Calculated properties

tetragonal Ta₂Ge (space group I4/mcm) by G₀W₀@r2SCAN → excited-electron lifetime at 2 eV from one-shot GW 6.8 fs, electron IMFP at 2 eV (G0W0) 3.6 nm, electron IMFP at 5 eV (G0W0) 0.6 nm, τ_h at 2 eV (G₀W₀) 7.6 fs, inelastic scattering length of holes at 2 eV in the G0W0 approximation 2.3 nm
tetragonal Ti₂SiAs₃ (space group P-4m2) by isotropic Eliashberg theory in r2SCAN → T_c (isotropic Migdal–Eliashberg) 0.5 K